According to LAK, Al1 Mg1 Zn1 (P31m, trigonal) has an electronic density of states near the Fermi level (within about 0.4 eV) of 0.306 states/eV per atom.
According to PET-OMAD-S+D3(BJ) (machine-learned potential), AsSeCl (P3m1) has a second-order elastic constant C44 of 15.73 GPa and a Hill-averaged Poisson ratio of 0.266.